Calculated properties

HSE12s gives the Ta-Cu compound TaCu in Pm$\bar{3}$m a computed band gap of 0.00 eV.

r²SCAN predicts that Hf$_{2}$MnS$_{4}$ (hafnium manganese sulfide) in C2/m has a computed band gap of 0.00 eV.

HSE gives K2PdO2 in Immm a computed band gap of 3.28 eV.

HSE12s predicts that MoCo2Cu in I4/mmm has a computed band gap of 0.00 eV.

WC gives SrCaMgH$_{6}$ (strontium calcium magnesium hydride) in P3m1 a computed band gap of 2.12 eV.

HSE predicts that Cs2H2SSe in P-1 has a computed band gap of 3.91 eV.

HSE predicts that HfZr$_{2}$TiS$_{8}$ (hafnium zirconium titanium sulfide) in C222 has a computed band gap of 0.66 eV.

HSEsol gives SrLa$_{2}$Se$_{2}$F$_{4}$ in I4/mmm (on the lattice of SrLa2S2F4) a computed band gap of 1.96 eV.

HSE predicts that BaMgSbH in P4/nmm has a computed band gap of 1.43 eV.

MS0 predicts that Y$_{2}$GeBr$_{2}$ in P$\bar{3}$m1 (on the lattice of La2GeBr2) has a computed band gap of 0.80 eV.

HSE predicts that HfRu$_{3}$C (hafnium ruthenium carbide) in Pm$\bar{3}$m (+1.6% biaxial strain in the (110) plane) has a computed band gap of 0.00 eV.

GLLB-SC predicts that Se$_{2}$S in P2$_{1}$ has a computed band gap of 2.38 eV.

TPSSh predicts that CO$_{2}$ in Pnma has a computed band gap of 8.04 eV.

r2SCAN+rVV10 predicts that Cr$_{4}$NiGaC$_{2}$ (chromium nickel gallium carbide) in P$\bar{6}$m2 has a computed band gap of 0.00 eV.

r²SCAN predicts that brookite (TiO$_{2}$) (+1.8% shear strain between [001] and [100]) has a computed band gap of 2.68 eV. As measured, unstrained TiO2 (brookite, Pbca) has a band gap of 3.0 eV.

HSE gives LuZnPO in R$\bar{3}$m (+2.4% uniaxial strain along [0001]) a computed band gap of 1.60 eV.

PBEsol+DMFT predicts that CsFeSb (cesium iron antimonide) in P4/nmm (at 8 GPa) has a computed band gap of 0.00 eV.

HSE gives the Mn-Al compound MnAl in Pm$\bar{3}$m (+1.6% biaxial strain in the (001) plane) a computed band gap of 0.00 eV.

HSE06@PBE gives Zn$_{2}$SSe in Cmc2$_{1}$ a computed band gap of 2.56 eV.

DD-r2SCANH+SOC predicts that C$_{5}$H$_{3}$ClN$_{2}$O$_{2}$ in P1 (at 4 GPa) has a computed band gap of 4.54 eV.

HSE predicts that WB$_{4}$ (tungsten boride) in Immm (+3.38% shear strain between [100] and [010]) has a computed band gap of 0.00 eV.

SCAN predicts that VWSi$_{2}$C$_{4}$ in P3m1 has a computed band gap of 0.00 eV.

DFT-LDA predicts that HgClI in P2$_{1}$/m (on the lattice of CdClI) has a computed band gap of 1.19 eV.

HSE predicts that In2HfBr2I4 in C2/m has a computed band gap of 2.80 eV.

rev-vdW-DF2 gives Al$_{4}$BN$_{4}$As in R3m a computed band gap of 0.00 eV.

r²SCAN gives KLaAs (potassium lanthanum arsenide) in Imm2 (at 4 GPa) a computed band gap of 0.00 eV.

vdW-DF3-opt1 predicts that TlGaSTe in P3m1 (+1% biaxial strain in the (0001) plane) has a computed band gap of 0.00 eV.

r²SCAN gives Lu$_{2}$GeTe in I$\bar{4}$2d a computed band gap of 0.67 eV.

HSE predicts that CsMg$_{2}$Cd$_{2}$As$_{3}$ (cesium magnesium cadmium arsenide) in Pmmm has a computed band gap of 1.33 eV.

r²SCAN predicts that the Mg-Au-Ag compound Mg$_{2}$Au$_{3}$Ag$_{4}$ in C2/m (at 20 GPa) has a computed band gap of 0.00 eV.

r2SCAN+D3(BJ) gives Cu$_{2}$MoCl$_{6}$ (copper molybdenum chloride) in R$\bar{3}$ (+0.75% biaxial strain in the (0001) plane) a computed band gap of 0.00 eV.

TASK predicts that AuTaF$_{6}$ (gold tantalum fluoride) in R$\bar{3}$ has a computed band gap of 2.99 eV.